{"compound": "ErCo3Si2", "space_group": "Imma", "method": "DFT (PBE)", "volume [Å³ per atom]": 13.4}
{"compound": "lanthanum silver oxysulfide", "space_group": "P3m1", "method": "HSE06 hybrid DFT", "theoretical band gap [eV]": 1.11}
{"compound": "TaOsHgZn", "space_group": "P4mm", "system": "under 8 GPa", "method": "revTPSS", "density of states within about 0.2 eV of the Fermi level [states/eV per atom]": 0.484, "mean Fermi velocity [10⁵ m/s]": 4.582}
{"compound": "indium(III) bromide", "system": "2D sheet", "method": "rSCAN", "remark": "doubtful", "hole mass (harmonic mean over directions) [m_e]": 1.024}